* monoclinic hafnium oxide (space group P21/c), lutetium–titanium defect pair (LuHf–TiHf), charge 0, spin 1/2, about C1 symmetry, nucleus: Hf with 7 O at 2.04 to 2.27 Å, 2.27 Å from the atom with the most spin: PBEsol on HSE06 geometries spin-up minus spin-down electron count in the atom's Voronoi cell -0.008 electrons
* HZO (space group Pc), nitrogen–yttrium defect pair (NO–YZr), polar orthorhombic phase, Hf and Zr in alternate (001) planes, charge +3, spin 1/2, on the O site with 1 Hf and 2 Zr at a mean 2.11 Å, about C1 symmetry, nucleus: Y with 7 O at 2.09 to 2.77 Å and 1 N at 2.35 Å, part of the defect, 2.35 Å from the atom with the most spin: HSE06 spin-up minus spin-down electron count in the atom's Voronoi cell 0.020 electrons, integrated s spin density inside the atomic PAW sphere 0.001 electrons, p-projected spin magnetization within the atom's PAW sphere 0.013 electrons, integrated d spin density inside the atomic PAW sphere 0.021 electrons, Nf↑ − Nf↓ in the atom's PAW sphere 0.005 electrons
* 4H-silicon carbide, interstitial silver atom (Ag_i), 4H polytype, charge 0, spin 1/2, about Cs symmetry, nucleus: C with 4 Si at 1.79 to 1.91 Å, 1.79 Å from the atom with the most spin: r²SCAN on HSE06 geometries (remark: this charge is never the stable one) spin-up minus spin-down electron count in the atom's Voronoi cell 0.039 electrons
* hexagonal La2O3 (space group P-3m1), F on O's site next to a vacancy of O, charge -3, spin 1, on the O site with 6 La at a mean 2.73 Å and the O site with 4 La at a mean 2.39 Å, about C1 symmetry, nucleus: La with 6 O at 2.41 to 2.94 Å, 3.71 Å from the atom with the most spin: r²SCAN on HSE06 geometries (remark: the ground state is unsure) spin-up minus spin-down electron count in the atom's Voronoi cell 0.090 electrons
* gallium arsenide, oxygen–silicon defect pair (OAs–SiAs), charge -1, spin 1/2, about C1 symmetry, nucleus: Ga with 3 As at 2.46 to 2.47 Å, with the most spin: HSE06 (remark: this charge is never the stable one) spin-up minus spin-down electron count in the atom's Voronoi cell 0.400 electrons, integrated s spin density inside the atomic PAW sphere 0.116 electrons, p-projected spin magnetization within the atom's PAW sphere 0.191 electrons, integrated d spin density inside the atomic PAW sphere -0.002 electrons
* monoclinic zirconia, hafnium–titanium defect pair (HfZr–TiZr), charge -2, spin 1, about C1 symmetry, nucleus: Zr with 7 O at 1.98 to 2.32 Å, 3.93 Å from the atom with the most spin: HSE06 spin-up minus spin-down electron count in the atom's Voronoi cell 0.018 electrons, integrated s spin density inside the atomic PAW sphere 0.002 electrons, integrated d spin density inside the atomic PAW sphere 0.014 electrons